Simulation summary

simple cubic Bi (space group Pm-3m) by PBE → density of states within about 0.2 eV of the Fermi level 0.591 states/eV per atom, mean Fermi velocity 15.94 10⁵ m/s
AlGaNSb (space group R3m) by r2SCAN+D3(BJ) → density of states within about 0.2 eV of the Fermi level 0.294 states/eV per atom
O4TiW (space group Cmmm), uniaxially strained by +3.6% along [100], zero transverse strain by LDA → density of states within about 0.2 eV of the Fermi level 0.598 states/eV per atom, energy relative to the unstrained cell 25.72 meV/atom, uniaxial stress, positive in tension 20.92 GPa
B2 RuAl (space group Pm-3m), at 12 GPa by PBE → density of states within about 0.2 eV of the Fermi level 0.760 states/eV per atom, mean Fermi velocity 5.761 10⁵ m/s